First-principles data

Crystal & Space group & Theory & Mixing enthalpy with respect to I-42d Ta$_{2}$RuNiSn$_{2}$ and I-42d Ta$_{2}$RuPdSn$_{2}$ [meV/atom] \\
\hline
Ta$_{4}$Ru$_{2}$NiPdSn$_{4}$ & I-4 & r2SCAN+rVV10 & 2.792 \\